First-principles data

| crystal | symmetry | method | theoretical band gap [eV] | measured |
|---|---|---|---|---|
| NaNbO3 | R3m | HSE06 | 3.68 | NaNbO3 (Pbcm): band gap = 3.28 eV (approximate) |
| InSbTe3 | Cc | HSE06@PBE | 1.08 | - |